Calculated properties

## BaMg₂Sb₂ [Pnma, no. 62]
r2SCAN+rVV10 results
theoretical direct gap E_g^dir: 1.07 eV
theoretical E_g^SOC: 0.91 eV

## Cr₄Se₈U [R-3m, no. 166]
HSE results
theoretical direct gap E_g^dir: 0.70 eV

## FeLiO₆Si₂ clinopyroxene [P2₁/c, no. 14]
HSE results
theoretical direct gap E_g^dir: 4.10 eV

## F₈Li₂RhZn [Cmmm, no. 65]
HSE results
theoretical direct gap E_g^dir: 2.17 eV

## Br₄InNa₂Rb [P2/m, no. 10]
r2SCAN+rVV10 results
theoretical direct gap E_g^dir: 3.25 eV

## calcium silicon nitride [Cmce, no. 64]
HSE results
theoretical direct gap E_g^dir: 3.42 eV
theoretical E_g^SOC: 3.42 eV
measured: CaSiN2 (orthorhombic, Pbca): optical gap 4.16 eV (approximate value, diffuse reflection spectrum), optical gap 4.16 eV (powder, diffuse reflection spectrum)

## cerous bromide [Cmcm, no. 63]
r2SCAN+rVV10 results
theoretical direct gap E_g^dir: 1.06 eV

## CuEuFeO₅Ra [P4mm, no. 99]
HSE results
theoretical direct gap E_g^dir: 2.85 eV

## Cl₄MnTl [Cccm, no. 66]
HSE results
theoretical direct gap E_g^dir: 1.43 eV
theoretical E_g^SOC: 1.42 eV

## MnCrF4 [P21/c]
HSE results
theoretical direct gap E_g^dir: 3.66 eV

## HoO₉P₃ [Cc, no. 9]
HSE results
remark: 4f levels left out
theoretical direct gap E_g^dir: 7.69 eV

## SrP2O6 [P21/c]
HSE results
theoretical direct gap E_g^dir: 7.54 eV
theoretical E_g^SOC: 7.52 eV
measured: SrP2O6 (amorphous): optical gap 6.8 eV (VUV transmission edge)